First-principles data

Task: estimate the r2SCAN+rVV10 result for the reaction Nb-O + H2S → Nb-SH + H-O of one molecule with one Nb-O bond in amorphous Nb2O5 (at one 2.01 Å bond picked as typical, with the attacked Nb bonded to 5 O, and the leaving O to 2 Nb at an angle of 141° to the bond, before the molecule comes) (remark: a learned potential made the glass).
Answer: Bader atomic charge Q of the attacked niobium centre 2.82 e and net Bader charge on the departing O -1.14 e